Computed values

With r2SCAN meta-GGA, we obtain for In5AlP5Bi (P3m1) a density of states within about 0.4 eV of the Fermi level of 0.131 states/eV per atom. With GGA-PBEsol, we obtain for SrScS2 (R-3m, No. 166) (remark: without LO-TO splitting) a highest zone-center phonon of 300 cm⁻¹. Calculations on Fe3Co4Pt3 (P3m1, No. 156) with MACE-MPA-0 (machine-learned potential) (remark: without LO-TO splitting) yield a highest zone-center phonon of 253 cm⁻¹. With HSE06 hybrid DFT, we obtain for ordered K0.5Na0.5Zn0.5Cd0.5Sb0.5As0.5 (P3m1, No. 156) (remark: doubtful: it includes the strain energy of another functional's geometry) a formation energy of -0.44 eV per atom. With GGA-PBEsol, we obtain for FeCo3Pt (P21/m, No. 11) (+1.5% biaxial strain in the (001) plane) a longest distance from Co to its first shell of neighbours of 2.787 Å and a strain normal to the (001) plane of -1.603 %. Calculations on LiS8 (Cm, No. 8) (at 3 GPa) with GGA-PBEsol yield a density of states within about 0.2 eV of the Fermi level of 0.191 states/eV per atom. Calculations on V2PdSi2 (P4/mbm) with r2SCAN meta-GGA yield a volume of 13.3 Å³ per atom. Calculations on CSe2 (P42/mnm, No. 136) (at 1 GPa) with HSE06+D3 (remark: doubtful) yield a hole mass (harmonic mean over directions) of 0.727 m_e. Calculations on AmO2 (P42/mnm, No. 136) with WC (remark: doubtful) yield a density of states within about 0.2 eV of the Fermi level of 0.731 states/eV per atom and a spin polarisation near the Fermi level of 100 %. Calculations on ordered Sn0.25Ge0.75Se0.75Te0.25 (Pm, No. 6) (+2.25% shear strain between [010] and [100]) with DFT-LDA (remark: doubtful: the gap is so narrow that the bands may be inverted) yield an electron effective mass of 0.15 electron masses. With GGA-PBEsol, we obtain for BaPbCl4 (P4/mmm, No. 123) a hole mass (harmonic mean over directions) of 1.415 m_e, a shear modulus (Hill average) of 12.28 GPa, a Young's modulus (Hill average) of 33.29 GPa, an elastic constant C11 of 55.20 GPa and an elastic constant C12 of 34.35 GPa. With r2SCAN+D4, we obtain for NaCuS (P63/mmc) (remark: doubtful: it includes the strain energy of another functional's geometry) a formation energy of -0.82 eV per atom. Calculations on Cs2CuF4 (I4/mmm, No. 139) with vdW-DF yield a magnetic moment of 0.14 μB per atom. Calculations on CsGeTaS5 (P-1, No. 2) (+1.2% biaxial strain in the (001) plane) with r2SCAN meta-GGA yield a computed band gap of 1.44 eV. When unstrained CsGeTaS5 (triclinic) is measured, the band gap is 1.99 eV. Calculations on LiGaMn2O6 (R3, No. 146) (no spin) with GGA-PBEsol yield an energy relative to the ferromagnetic start of 872.9 meV per Mn atom. Calculations on PrVOSe2 (C2/m, No. 12) (-1% biaxial strain in the (001) plane) with PBEsol+DMFT yield a largest lasting moment of a d shell in the paramagnet of 2.130 μB and a largest instantaneous moment of a d shell of 2.513 μB.